Simulation summary

WRu3SiGe in I4/mmm / PBEsol / mean density of states in a window of roughly ±0.4 eV centred on EF 0.463 states/eV per atom / energy of mixing ΔE_mix (reference states: WRu3Si2 and WRu3Ge2, both in space group P4/mmm) 15.23 meV atom⁻¹
Cd2Zn4S2Te3Se in Cm / Stillinger-Weber (force field) / vt (polycrystal) 2.404 km/s / elastic-constant Debye temperature TD 269.0 K